clean Si(001)-2×1, band of the symmetric stretch of H bonded to two Si (one mode per cell) at the reacting site after the step Si2H6(g) → Si2H5* + H* (at the two atoms of one dimer (bare Si and bare Ge)), 2.4 nm² cell by rev-vdW-DF2 (remark: the product may have lower forms) → harmonic wavenumber 943 cm-1